First-principles data

1. the reaction BF3* → BF2* + F* on Ir(100): r²SCAN+rVV10//rev-vdW-DF2 (remark: the same calculation in rev-vdW-DF2 missed its lab check) activation energy from the adsorbed reactant 0.59 eV, transition-state level on the energy profile, with the gas-phase reactant as zero 0.28 eV